Computed values

crystal & symmetry & case & theory & remark & conduction-band effective mass [m0] & observed \\
\hline
Mo$_{3}$Se$_{2}$S$_{2}$Te$_{2}$ & #8 & - & HSE06 & - & 0.62 & - \\
SnO2 & Pbca & - & vdW-DF3-opt1 & - & 0.18 & SnO2 (P42/mnm): electron mass = 0.3 m_e (density-of-states) \\
Ga3Al2P4As & R3m & +1% biaxial strain in the (0001) plane & PBEsol & - & 0.35 & - \\
ordered AlP$_{0.5}$As$_{0.5}$ & #31 & uniaxial [010] strain of -2.4% & vdW-DF-cx & - & 0.33 & - \\
FePb$_{2}$H$_{6}$ & #225 & - & SCAN & - & 0.75 & - \\
AgGaS2 & P3m1 & +3% uniaxial strain along [11-20] & PBEsol & doubtful: the cells may differ in a second way, such as a distortion that only some of them made, so their differences needn't come from the stated change & 0.32 & - \\
GeTiO$_{3}$ & #99 & under 4 GPa pressure & r2SCAN & doubtful & 1.14 & - \\
Ag$_{2}$SrGeS$_{3}$Se & #4 & - & PBEsol+D3 & - & 0.22 & - \\
InTlB$_{2}$O$_{6}$ & #148 & -3% isotropic strain within the (11-20) plane & PBEsol & - & 0.45 & - \\
ordered CsCaAs$_{0.25}$P$_{0.25}$Sb$_{0.5}$ & #39 & - & r2SCAN & - & 0.53 & - \\
SnHgSeTe & #186 & - & HLE17 & - & 0.21 & - \\
ordered SrCaSi$_{0.5}$Ge$_{0.5}$ & #74 & +3% isotropic strain within the (001) plane & WC & - & 0.27 & - \\
disodium cyanamide (Na$_{2}$CN$_{2}$) & #12 & +2% isotropic strain within the (001) plane & HSE06 & - & 0.69 & - \\
Bi$_{2}$In$_{4}$Se$_{9}$ & #2 & - & HSE06+D3(BJ) & - & 0.40 & - \\
zinc blende Si$_{0.5}$Ge$_{0.5}$ & - & ε = +2% along [001], all other strain components zero & LDA & - & 0.27 & - \\
2H-gallium phosphide & - & [1-100], [0001] shear strain component = +3% & r2SCAN & - & 0.30 & GaP (F-43m): electron mass = 0.25 m_e (n-type, cyclotron mass, B along [100], pulsed-field cyclotron resonance) \\